Simulation summary

Cu2ZnIn2Se5 in Cm | HSE | calculated E_gap 0.74 eV
CuHgSeI in Pna2_1 | r²SCAN+rVV10 | K_0 35 GPa
La2ZnO4 in Pnma, temperature: 300 | Boltzmann equation in PET-MAD, on a structure that the potential relaxed and DFT didn't | average lattice thermal conductivity at 300 K from the Boltzmann transport equation with a machine-learned potential 2.99 W/mK | lattice contribution to the thermal conductivity at 300 K, maximum over all directions (Boltzmann transport, machine-learnt potential) 4.18 W/mK | lowest directional lattice thermal conductivity at 300 K from the Boltzmann transport equation with a machine-learning interatomic potential 1.97 W/mK | κ_L anisotropy (max/min) at 300 K from the phonon BTE with an ML potential 2.12 | directionally averaged lattice thermal conductivity κ_L of the isotopically pure crystal at 300 K from the phonon BTE with an ML potential 3.00 W/mK | average phonon linewidth-to-frequency ratio at 300 K from the Boltzmann transport equation with a machine-learned interatomic potential 3.74 %
Ba2La2Se5 in Cmce | r²SCAN | electronic dielectric permittivity ε_el (r2SCAN meta-GGA) 6.48
Cu2CdSiTe2Se2 in Fmm2 | r²SCAN | formation energy -0.33 eV per atom
barium trisulfide in P-42_1m | r²SCAN | shear modulus G 23 GPa | Young's modulus E 58 GPa
Mg2CdZn2Se5 in Imm2 | r²SCAN's bands fitted to HSE06's (with spin-orbit coupling) | electronic band gap used (HSE06 hybrid functional, spin-orbit effects included) 2.35 eV
Cu2CdSiTe2S2 in Fmm2 | HSE | ε(0) 10.5
AuSbS in Pca2_1 | HSE | calculated E_gap 0.93 eV
SrDy2O4 in Pnma | r²SCAN | ε(0) 19.1
ZrCu2Zn3 in P6/mmm | r²SCAN+rVV10 | magnetization M 0.00 μB per atom
Zr2BS in R-3m | r²SCAN | shear modulus G 102 GPa | Young's modulus E 248 GPa
hafnium carbodiimide in Pbcn | HSE | formation energy -0.54 eV per atom
AgZnInSe3 in C2221 | HSE | calculated E_gap 1.22 eV
(0 1 0)-oriented Sc4GaO surface in Cmcm | r²SCAN | workfunction 2.65 eV
BeB2C2 in Pmmn | r²SCAN+rVV10 | shear modulus G 164 GPa | Young's modulus E 389 GPa
Y3BeGe2 in Pnma | r²SCAN+rVV10 | shear modulus G 59 GPa | Young's modulus E 141 GPa
FeCo7 in Im-3m | r²SCAN, quasi-harmonic to first order | α_V/3 at 300 K (r2SCAN) 7.83 10⁻⁶/K | linear thermal expansivity α averaged from 300 K to 1000 K using the r2SCAN meta-GGA 8.5 10⁻⁶/K | Grüneisen γ (300 K, r²SCAN) 1.38 | constant-volume thermal pressure coefficient at 300 K from the r2SCAN functional 4.84 MPa/K
Mg5FeRh6 in Immm | r²SCAN | ratio of the second-largest to the largest principal plasma energy 0.92 | solar absorptivity of a planar surface 34 % | luminous transmittance in daylight (200 nm film) 0.00 % | −ε_1/ε_2 at 555 nm 0.32 | reflectance at 555 nm 58 % | reflectance contrast between polarisations at 555 nm 1 points
FeCo4Ni8 in C2/m | r²SCAN | average volume per atom 10.7 Å³/atom
chalcopyrite magnesium germanium arsenide | r²SCAN | r2SCAN electron-phonon coupling constant λ at a doping of 0.05 holes per atom 0.376 | ω_log (r2SCAN, 0.05 holes/atom) 13.2 meV | T_c (anisotropic, r2SCAN, 0.05 holes/atom) 0.4 K | SC transition temperature (r2SCAN, hole-doped, 0.05 h⁺/atom) 0.3 K
Mg4Te3Se in Pmm2 | r²SCAN+rVV10 | phonon thermal conductivity κ_ph in the direction where it is highest, from the Boltzmann equation with r2SCAN at 300 K 10.99 W/mK
Cd3Te2S in Cc, temperature: 600, bands: hse06, carriers: electrons, doping: 19 | AMSET without the carriers' screening of phonons (r²SCAN's bands fitted to HSE06's, with spin-orbit coupling) | μ_n at 600 K from AMSET 166 cm²/Vs | μ_e (AMSET, 600 K, second-best axis) 168 cm²/Vs | POP share of the total electron scattering rate at 600 K (pure crystal) 97 % | intrinsic electron–polar-phonon scattering rate at 600 K 77.1 per ps | AMSET-calculated mobility at 600 K for an electron concentration of 10¹⁹ cm⁻³ 124 cm²/Vs | σ (AMSET, n_e = 10¹⁹ cm⁻³, T = 600 K) 198 S/cm
BaP3 in C2/m | r²SCAN | formation energy -0.84 eV per atom
Cu2HgGeTe2Se2 in C2, temperature: 300, mass of: Ge, mass: 28.1 | Boltzmann equation in r²SCAN+rVV10, with Ge's mass set to 28.1 (remark: without scattering by electrons) | b-axis lattice thermal conductivity at 300 K (BTE, r2SCAN) with the atomic mass of one element changed 1.97 W/mK | phonon thermal conductivity in the c direction at 300 K from the BTE with r2SCAN force constants and one element assigned a different mass 1.90 W/mK
monoclinic aluminum niobate | HSE | calculated minimum vertical gap between the valence and conduction bands 5.37 eV | calculated band-gap energy (incl. SOC) 5.12 eV
HfZrFe4 in F-43m | r²SCAN | largest site-resolved magnetic moment 2.49 Bohr magnetons | volume magnetization μ_0M 0.96 T | abs((N_↑ − N_↓)/(N_↑ + N_↓)) at E_F 6 % | lowest energy among non-FM spin configurations, referenced to FM 162 meV per magnetic atom
zinc-blende GeSi in F-43m | HSE | calculated E_gap 1.08 eV; vs experimental value: Si0.5Ge0.5 (alloy, amorphous): optical gap 1.45 eV (film, hydrogenated a-Si,Ge:H, about 50 at.% Ge, glow discharge, Tauc plot)
Ti4InAlN2 in P-3m1 | r²SCAN | shear modulus G 116 GPa | Young's modulus E 281 GPa
aluminate sodalite Sr4Al6O12S | r²SCAN | formation energy -3.24 eV per atom
NaCl-type barium telluride, temperature: 300 | r²SCAN | r2SCAN BTE lattice thermal conductivity along c at 300 K 8.32 W/mK
TiWB3 in Cmcm | r²SCAN | shear modulus G 247 GPa | Young's modulus E 584 GPa